First-principles data

| compound | space group | system | functional | result |
|---|---|---|---|---|
| PbCd4S5 | I4/mmm | - | r²SCAN | ρ 6.273 g/cc; mean nearest-neighbor separation 2.696 Å; lattice constant a 3.963 Å; c-axis lattice parameter 27.55 Å; average distance from the S site to its 6 nearest neighbors 2.787 Å |
| Sr3Al3Si2VO14 | P321 | - | r²SCAN | ρ 3.939 g/cc; mean nearest-neighbor separation 1.800 Å; lattice constant a 8.160 Å; c-axis lattice parameter 4.934 Å; average distance from the V site to its 6 nearest neighbors 1.881 Å |
| WSeTe | P3m1 | - | rev-vdW-DF2 | ρ 9.357 g/cc; mean nearest-neighbor separation 2.645 Å; lattice constant a 3.410 Å; c-axis lattice parameter 20.64 Å; average distance from the W site to its 6 nearest neighbors 2.657 Å |
| Rh7Ag | Fm-3m | -2.4% biaxial strain in the (001) plane | r²SCAN | ρ 12.46 g/cc; mean nearest-neighbor separation 2.647 Å; minimum first-shell distance around Rh 2.647 Å; maximum first-shell bond length around rhodium 2.717 Å; strain along the (001) plane normal 2.700 % |
| ScAl3BN5 | Cm | - | HSE06 | ρ 3.405 g/cc; mean nearest-neighbor separation 1.790 Å; lattice constant a 10.01 Å; unit cell dimension b 3.041 Å; c-axis lattice parameter 7.524 Å; β angle of the conventional unit cell 118.3 deg |
| CoPt3 | Pm-3m | uniaxial strain ∥ [001]: +1% | PBEsol | ρ 19.01 g/cc; mean nearest-neighbor separation 2.698 Å; minimum first-shell distance around Co 2.698 Å; maximum first-shell bond length around cobalt 2.716 Å; average lateral strain -0.343 % |
| Nb3VSe10 | Pm | - | r²SCAN | ρ 4.736 g/cc; mean nearest-neighbor separation 2.417 Å; lattice constant a 6.719 Å; unit cell dimension b 4.084 Å; c-axis lattice parameter 14.31 Å; β angle of the conventional unit cell 91.51 deg |
| Ti4N5 | C2/m | - | r²SCAN | ρ 4.670 g/cc; mean nearest-neighbor separation 1.989 Å; lattice constant a 9.908 Å; unit cell dimension b 2.962 Å; c-axis lattice parameter 7.426 Å; β angle of the conventional unit cell 121.4 deg |
| MgY2Ag | Fm-3m | - | r²SCAN | ρ 5.017 g/cc; mean nearest-neighbor separation 3.218 Å; lattice constant a 7.431 Å; minimum Ag–neighbor distance d_min 3.218 Å |
| Fe5Cd | Cmmm | - | PBEsol | ρ 8.748 g/cc; mean nearest-neighbor separation 2.439 Å; lattice constant a 4.130 Å; unit cell dimension b 12.15 Å; c-axis lattice parameter 2.964 Å; average distance from the Cd site to its 14 nearest neighbors 2.725 Å |
| Pt2NiZn | Pmmm | spins alternating (010) planes | r²SCAN | ρ 15.55 g/cc; mean nearest-neighbor separation 2.645 Å |
| TaV3Pt4 | Pmm2 | - | r²SCAN | ρ 15.35 g/cc; mean nearest-neighbor separation 2.579 Å; lattice constant a 3.224 Å; unit cell dimension b 6.435 Å; c-axis lattice parameter 5.809 Å; average distance from the Pt site to its 14 nearest neighbors 2.894 Å |
| Zr2NbSe3Te3 | P3m1 | - | r2SCAN+rVV10 | ρ 6.145 g/cc; mean nearest-neighbor separation 2.758 Å; lattice constant a 3.775 Å; c-axis lattice parameter 19.60 Å; average distance from the Zr site to its 6 nearest neighbors 2.784 Å |
| La5Ge4 | C2/m | - | r²SCAN | ρ 6.435 g/cc; mean nearest-neighbor separation 2.937 Å; lattice constant a 11.44 Å; unit cell dimension b 4.575 Å; c-axis lattice parameter 10.45 Å; β angle of the conventional unit cell 111.6 deg |
| Ti4CoPd | P4/mmm | - | PBEsol | ρ 6.747 g/cc; mean nearest-neighbor separation 2.639 Å; lattice constant a 2.988 Å; c-axis lattice parameter 9.840 Å; average distance from the Pd site to its 12 nearest neighbors 2.802 Å |
| Ti2Fe2Rh2InAl | P-4m2 | - | PBEsol | ρ 8.487 g/cc; mean nearest-neighbor separation 2.580 Å; lattice constant a 4.239 Å; c-axis lattice parameter 6.043 Å; average distance from the In site to its 8 nearest neighbors 2.645 Å |